First-principles data

Q: What does PBEsol + Boltzmann transport with a constant mean free path give for LaNi2Ge2 (space group I4/mmm, no. 139) (r2SCAN-relaxed structure) (remark: not checked against measurements)?
A: The Δρ⊥/ρ0 (orbital, averaged over three axes, Bλ = 100 T·nm) is 1.0 %, the Δρ⊥/ρ0 (orbital, averaged over three axes, Bλ = 1000 T·nm) is 21 %, the orbital LMR at B × MFP = 100 T nm (mean of three axes) is 0.38 % and the orbital LMR at B × MFP = 1000 T nm (mean of three axes) is 8.3 %.

Q: What does r²SCAN give for a Ga atom (bonded to 4 O; 3.90 Å from the defect) at an O vacancy (charge +2; the missing O was bonded to 2 Ga and 1 Zn; nearest metals Zn at 2.2 Å, Ga at 2.3 Å, Ga at 2.3 Å, Ga at 3.0 Å and Ga at 3.2 Å) in amorphous In-Ga-Zn-O (In:Ga:Zn = 1:2:1) (remark: not checked against measurements; a learned potential made the glass; without the cell's charged background, about 0.2 eV higher per unit of positive charge; with the core hole its sign may differ)?
A: The initial-state Ga 1s core-level shift (CLS) from the mean Ga binding energy in the defect-free film is 0.15 eV and the initial-state chemical shift of the Ga 1s XPS binding energy from the same atom's defect-free value is 0.07 eV.

Task: estimate the r²SCAN+rVV10 result for the reaction HfCp2Cl2 → Hf(C5H5)Cl2* + C5H5* (with further changes of bonds; HfCp2Cl2 = dichlorobis(cyclopentadienyl)hafnium) on bare C54 TiSi2(001) surface (slab cell with a surface area of 1.57 nm²) (remark: other bonds change too; the saddle may be that of another motion; the slab has a lower form).
Answer: Hf-C interatomic distance at the TS geometry (min. of 5 bonds broken in the reaction) 2.80 angstrom, longest hafnium–carbon distance in the transition state among the 5 such bonds broken in the reaction 4.76 angstrom, TS imaginary frequency (lower bound) 43 cm-1 and ZPE(TS) − ZPE(separated reactants) -0.07 eV

Q: What does ωB97M-V//ωB97X-D3(BJ) give for the gas-phase dissociation SiEt2Cl⁺ → SiEtCl⁺ + C2H5 (remark: not checked against measurements)?
A: The dissociation energy (T = 0 K) is 4.09 eV.

Q: What does r²SCAN give for wurtzite GaN with 33.3% Ca and 16.7% Ta on the cation sublattice (zero stress, one Ga24Ca16Ta8N48 special quasirandom structure (SQS), single-domain) (remark: not checked against measurements)?
A: The piezoelectric constant e31 is -0.28 C m⁻², the piezoelectric constant e15 is -0.22 C m⁻² and the e31,eff of a substrate-clamped thin film is -0.78 C m⁻².

Task: estimate the harmonic transition-state theory on RPBE//rev-vdW-DF2 result for the reaction AlH(CH3)2Br* → AlH(CH3)Br* + CH3* on Al-terminated γ-TiAl(110) (remark: further bonds break past the saddle).
Answer: log₁₀(k_−1/s⁻¹), reverse step, per site with θ = 1 for each reacting adsorbate, T = 300 °C 6.2

Q: What does HSE give for the zinc vacancy (VZn) in InGaZnO4 (space group P2/m, no. 10) (cation-ordered structure, total magnetic moment 0 μB for q = 0 and 1 μB for q = -1, metastable configuration at q = 0) (remark: one charge is never the lowest (negative U); may be a broken-symmetry spin state; such energies were too low in their lab check)?
A: The classical (Franck-Condon) emission energy for radiative electron capture at charge 0 is 1.33 eV and the Franck-Condon photoionization energy for hole release from charge 0 is 1.69 eV.

Q: What does GGA-PBEsol give for SrTiO3 (perovskite, 8 f.u. cell, 1 Ge in place of Ti) (stress-free, space group R3, pseudocubic axes a ≤ b ≤ c, single domain at 0 K and fixed strain) (remark: the same calculation in r2SCAN+rVV10 missed its lab check; functionals disagree on whether it's polar; seems to include a switch that may be irreversible; the cell is polar, so this may be a frozen ferroelectric's response; its symmetry isn't settled; omits the quantum motion that keeps real SrTiO3 non-polar)?
A: The ΔD/(ε0 ΔE) along c between E = ±1 MV/cm is 198, the induced polarization P_ind at E = 1 MV/cm (along c, stiffer polarity) is 14.90 μC cm⁻², the Wst at 1 MV/cm (along c, stiffer sense) is 4.92 J/cm³, the polarization change ΔP from 0 to 1 MV/cm along the softer of the ±c directions is 19.96 μC cm⁻² and the Wst at 1 MV/cm (field along the softer of ±c) is 4.74 J/cm³.

Task: estimate the B2GP-PLYP-D3(BJ)//ωB97X-D3(BJ) result for F atom elimination from SiF3 upon gas-phase electron capture to leave the SiF2⁻ anion (remark: not checked against measurements).
Answer: thermodynamic energy threshold E_thr at 0 K 4.24 eV

Q: What does HSE give for an interstitial copper atom (Cu_i) in 3C-SiC (space group F-43m, no. 216) (net charge +1 e)?
A: The Cu-C bond length (4 nearest C atoms) is 1.96 angstrom, the Cu–C bond-stretching stiffness for each of the 4 C atoms closest to Cu is 10.1 eV/Å², the Cu-Si bond length (6 nearest Si atoms) is 2.29 angstrom and the Cu–Si bond-stretching stiffness for each of the 6 Si atoms closest to Cu is 6.0 eV/Å².

Q: What does r²SCAN with half a core hole give for an O atom (neighbours Zn at 2.03 Å (which has 4 O), Zn at 2.03 Å (4 O), In at 2.13 Å (6 O), In at 2.25 Å (6 O)) in amorphous In-Ga-Zn-O (In:Ga:Zn = 2:1:1) (no defects, quench #4, broadening = 1 eV, energy calibrated to expt. ZnO peak) (remark: such values missed their lab check; a learned potential made the glass)?
A: The O K-edge absorption onset at a cross section of 0.25 Mb is 531.69 eV, the centre of gravity of the oxygen K-edge X-ray absorption spectrum over 528–548 eV is 538.39 eV, the O K-edge NEXAFS peak position (1st of 3) is 533.3 eV, the O K-edge absorption peak energy (2nd of 3 peaks) is 537.2 eV and the O K-edge XANES peak position (peak 3 of 3) is 546.7 eV.

Task: estimate the ωB97M-V//ωB97X-D3(BJ) result for the gas-phase dissociation MgCp(NHMe)⁺ → Mg(NHMe)⁺ + Cp (remark: not checked against measurements).
Answer: dissociation energy (T = 0 K) 3.22 eV

Q: What does r²SCAN give for F_O in amorphous In-Ga oxide (In:Ga = 1:5) (charge -1, as a fluoride ion, with two electrons trapped near it, with F bonded to Ga at 2.04 Å, Ga at 2.08 Å, In at 2.29 Å) (remark: a learned potential made the glass)?
A: The highest defect-mode frequency in the harmonic, fixed-host approximation is 373 cm-1 and the QTAIM charge of that F atom is -0.81 e.

Task: estimate the LDA on r²SCAN+rVV10 geometries result for the 180° domain wall on (010) in polar orthorhombic (Pca21) Hf0.944Si0.056O2 (wall type with unswitched tetragonal distortion and zero relative shift of the polar layers, one random distribution of the cations, 216 sites in the model) (remark: not checked against measurements; the walls aren't all flat; a lower form on the path isn't counted).
Answer: domain wall formation energy (DWE) 167 mJ/m² and mean barrier for the wall to move one step, held flat (with oxygen staying in its cation tetrahedron) 87 mJ/m²

Q: What does ωB97M-V//ωB97X-D3(BJ) give for the electron-attachment-induced cleavage of vapor-phase ZrCl2Br2 into neutral ZrCl2Br and the atomic bromine anion (remark: not checked against measurements)?
A: The thermodynamic energy threshold E_thr at 0 K is 0.85 eV.

Q: What does LDA give for polar orthorhombic ZrO2 with Ge substituting for 6.25% of the cations (lattice-matched to the polar phase's (001) plane under -1% biaxial strain, own minimum-energy orientation, cation disorder from a single Zr30Ge2O64 SQS) (remark: not checked against measurements)?
A: The computed energy band gap (counting any defect levels) is 3.65 eV.